DFT results

Q: What does transition-state theory on HSE06-D3(BJ)//r²SCAN+rVV10 give for MoOCl4 adsorbed on amorphous SiO2 with 4.1 Si-CH3 per nm² (1.45 nm² cell) (remark: not checked against measurements; one patch of a glass that a learned potential made; the slab may have a lower form)?
A: The Arrhenius activation energy of molecular desorption at 250 °C is 0.71 eV, the log10 of the molecular desorption rate constant in s⁻¹ at 150 °C is 8.3, the log10 of the molecular desorption rate constant in s⁻¹ at 250 °C is 10.0, the log10 of the molecular desorption rate constant in s⁻¹ at 350 °C is 11.1 and the log10 of the molecular desorption rate constant in s⁻¹ at 450 °C is 11.8.